First-principles data

| compound | symmetry | system | functional | remark | result |
|---|---|---|---|---|---|
| scission of the Si-N bond of Si(NH2)F2-NHSiH3 (a Si3N4 model cluster) by H2F3⁻ in aqueous solution | - | extra explicit waters: 3, etchant: 1 M, mechanism: associative, path: alternative to the lowest found | ωB97M-V/C-PCM//B3LYP-D4 | this method missed its lab check; rough, as a constrained structure stands in for a saddle; ωB97M-V's Si-N barriers are far below those from measured etch rates | ΔG‡ at 25 °C (maximum rise in G from the reactants or any prior minimum) 44.5 kJ/mol |
| RuSi | Pm-3m | free-standing 1.77 nm thick (111) film, 21 atomic layers, both faces Si-terminated, 300 K, current along [1-21] | PBEsol on rescaled r²SCAN geometries | not checked against measurements | ballistic electrical conductance per unit transverse length 11.2 G₀/nm; ballistic electrical conductance divided by cross-section area 0.491 ×10¹⁵ S/m²; ballistic conductance per unit area normalised by its bulk value 1.08; electrical conductivity normalized to the bulk value for the same constant relaxation time 0.822 |
| a Si dangling bond (backed by three O) with added H near the interface of SiO2 on Si(001) under 1.5% biaxial compression | - | 3.3 Å into the amorphous SiO2 from interface 2 | HSE06 | one site in one model; a lower structure may be missing; this method missed its lab check | H binding energy (positive if bound) relative to interstitial H 5.6 Å into amorphous SiO2, Fermi level at the VBM of Si 2.54 eV; binding energy of H relative to an interstitial H 5.6 Å into the amorphous SiO2, E_F at midgap of Si (positive = bound) 3.01 eV; H binding energy (positive if bound) relative to interstitial H 5.6 Å into amorphous SiO2, Fermi level at the CBM of Si 3.48 eV |
| Ni-decorated (11-24)[1-100] symmetric tilt grain boundary in hcp Ru | - | substitutional solute on the Ru site, 3.1 atoms nm⁻² | r2SCAN | - | smallest distance between an nickel atom and any ruthenium atom 2.29 Å; net Bader charge of the Ni solute atom -0.02 e; additional expansion perpendicular to the boundary plane vs. the clean boundary -0.08 Å |